First-principles data

formula	symmetry	theory	valence split off energy [eV]	valence spin splitting [meV]	valence spin splitting coefficient α [eV Å]	conduction spin splitting [meV]	conduction spin splitting coefficient α [eV Å]
cubic K₂UTiO₆	Fm-3m, No. 225	r²SCAN + spin-orbit coupling	0.018	0.00	0.00	0.00	0.00